Calculated properties

| Formula | Space group | Theory | Result |
|---|---|---|---|
| Ca2H2Te | I4/mmm | r2SCAN + spin-orbit coupling | spin-orbit-induced spin splitting in the valence band 0.00 meV; k-linear spin-splitting coefficient of the valence band 0.00 eV Å; conduction band spin-splitting energy 0.00 meV; spin-splitting coefficient α_CB 0.00 eV Å |
| Pd3Ag2S | P4132 | r2SCAN meta-GGA | minimum palladium–sulfur bond distance d_min 2.30 angstrom; Ag–Ag nearest-neighbor distance 2.75 angstrom |
| Rb₃MgMn₂F₉ | P3̄m1 | r2SCAN+U shifted to the HSE06 gap | optical absorption edge at 1 μm⁻¹ (direct transitions only) 6.87 eV; computed absorption onset relative to the band gap 0.96 eV; optical absorption edge at 10 μm⁻¹ (direct transitions only) 7.85 eV; coefficient of direct absorption for 589 nm light 0.00 per μm; maximum theoretical PV efficiency for a 0.5-micrometer-thick absorber (direct absorption only) 0.0 % |
| Ag₇Au₃Al | P3m1 | r2SCAN meta-GGA | average QTAIM atomic volume of Ag 17.7 Å^3; average QTAIM atomic volume of Au 21.6 Å^3; average QTAIM atomic volume of Al 10.3 Å^3 |